Simulation summary

transition-state theory on r²SCAN+rVV10 gives the reaction Mg-O + HF → Mg-F + H-O of one molecule with one Mg-O bond in MgAl2O4 with an amorphous structure (a single bond of length 1.96 Å selected for low TS energy, target Mg bound to 5 O, departing O bound to 2 Al plus 1 Mg at 109° and 133° from the bond) (remark: not checked against measurements; a learned potential made the glass; other bonds change too; the search is unsure in glasses with a metal; includes the molecule's move from another atom, where it may react more easily; rough, as the saddle's unstable mode wasn't resolved; the attacked bond doesn't fully break; no tunnelling or back reaction) a log10 of the rate constant in s⁻¹ (once the molecule is beside the bond, 400 °C) of 11.1 and a log10 of the rate constant in s⁻¹ (once the molecule is beside the bond, 900 °C) of 11.8.

r²SCAN+rVV10 + harmonic transition-state theory on rescaled rev-vdW-DF2 geometries and vibrations predicts that outdiffusion of atomic fluorine at the silicon/titanium-terminated TiSi(210) surface (axes b < c < a, the most weakly bound atom of an adsorbed layer of 5.1 F atoms/nm² (5 per cell), with the others left on the surface, from its most stable site up to 2.15 Å deep to that on the surface) (remark: not checked against measurements) has a log10 of the rate constant in s⁻¹ (200 °C) of 8.2, a log10 of the rate constant in s⁻¹ (300 °C) of 9.1 and a log10 of the rate constant in s⁻¹ (400 °C) of 9.6.

r²SCAN+rVV10 + harmonic transition-state theory on rescaled rev-vdW-DF2 geometries and vibrations gives inward diffusion of N at the Cu(110) surface (1.8 N atoms/nm², from its most stable site up to 2.15 Å deep to that 2.15 to 4.3 Å deep) (remark: the same calculation in rev-vdW-DF2 missed its lab check; a host atom moved far off its site; a whole plane shifted sideways, so it may depend on the slab's size) a log10 of the rate constant in s⁻¹ (200 °C) of 0.2, a log10 of the rate constant in s⁻¹ (300 °C) of 2.4 and a log10 of the rate constant in s⁻¹ (400 °C) of 4.0.

transition-state theory on r²SCAN+rVV10 gives the reaction Si-Si + HCl → Si-Cl + H-Si of one molecule with one Si-Si bond in a-SiOₓ (x = 1.75, Si40O70 model) (attack on Si bonded to 3 O and 1 Si at one representative 2.38 Å bond, displacing Si bonded to 3 O and 1 Si at 107°, 108° and 118° to the breaking bond) (remark: not checked against measurements; the glass is a bond-switching model; other bonds change too; may be several orders of magnitude too high; no tunnelling or back reaction) a log10 of the rate constant in s⁻¹ (once the molecule is beside the bond, 25 °C) of -13.5 and a log10 of the rate per bond in s⁻¹ (in equilibrium with the gas at 1 bar, 25 °C) of -19.5.